| crystal | case | theory | result |
|---|---|---|---|
| H-covered Ge(001)-2×1 | reaction Si2H6(g) + H* → Si2H5* + H2(g) (exchange with a surface group; the molecule's Si atom gives one of its own H atoms to the leaving group, and takes the surface's) at a surface Ge atom, 2.56 nm² cell | r2SCAN+rVV10 | length of the new Si-Ge bond in the product 2.39 Å; length of the new Si-H bond in the product 1.49 Å |
| otherwise H-covered Ge(001)-2×1 | reaction Si2H6(g) → SiH3* + SiH3* (dissociative adsorption; SiH3 goes to the Ge atom and SiH3 to the Ga atom) at the two atoms of one dimer (bare Ge and bare Ga), 2.56 nm² cell | r2SCAN+rVV10 | length of the new Si-Ge bond in the product 2.37 Å; length of the new Si-Ga bond in the product 2.39 Å |